## orthorhombic mercuric chromate (Pmn2₁, orthorhombic)
r2SCAN+rVV10 results
enthalpy of formation: -1.34 eV atom⁻¹

## orthorhombic cesium zirconate (Cmcm, orthorhombic)
DFT-HSE06 results
enthalpy of formation: -2.49 eV atom⁻¹